formula; space group; method; remark; relative energy E_rel (reference: P-3m1 ordering) [meV per atom]
ordered Sn0.75Ge0.25Se2; P2/m; HSE06+D3(BJ); doubtful: it includes the strain energy of another functional's geometry; 1.010